DFT results

Formula; Space group; Case; Method; Result
LaBiSb; Cmcm; (010) surface; r²SCAN+D4; surface energy 0.42 J/m2
monoclinic MgHfPd2Zn; C2/m; -; r²SCAN; "density 9.61 g/cm³; energy above competing phases 47 meV/atom; cohesive energy 4.16 eV/atom; states at Fermi level 0.27 per eV per atom"
hexagonal Zr2MoC3; P63/mmc; -; r²SCAN; volume 11.9 Å³/atom
Cs3Sc8Th3S16; R-3m; -; PBEsol; volume 23.3 Å³/atom
orthorhombic ScTi5C4N2; Pmmm; -; r²SCAN; "density 4.85 g/cm³; energy above competing phases 71 meV/atom; states at Fermi level 0.16 per eV per atom"
tetragonal ordered In0.25Al0.75Sb; I-42m; H(i) center; the study of a defect (r²SCAN, against HSE06's band edges); defect's formation energy in mid-gap, under the growth that favours it 1.77 eV
hexagonal LiSrAl2N3; P63/mmc; -; HSE06; calculated least direct gap 2.00 eV
Tb3Pd3Ga8; Imm2; (011) surface; r²SCAN; surface energy 1.22 J/m2
monoclinic Cu13Ta4Nb8O36; C2/m; -; r²SCAN; energy of formation -2.13 eV/atom
BaSrAlTaO6; F-43m; -; r²SCAN; energy of formation -3.33 eV/atom
tetragonal ordered Ru2ZnSn0.5Ge0.5(1 1 1) slab; P4/mmm; -; r²SCAN+rVV10; surface energy 2.14 J/m2
monoclinic Hf6C5O; C2/m; -; r²SCAN; bulk modulus 242 GPa